r2SCAN+rVV10 gives a (121) slab of FeIr4 (space group I4/m, No. 87) an electron work function of 5.4 eV. r2SCAN gives a (11-20) slab of Ca13Au7 (space group R-3, No. 148) an electron work function of 2.8 eV. r2SCAN gives a (11-2) slab of Sc2Mn3Ir (space group C2/m, No. 12) an electron work function of 3.9 eV. r2SCAN predicts that the (103) surface of Fe5GaAl4 (space group P4/mmm) has an electron work function of 4.3 eV.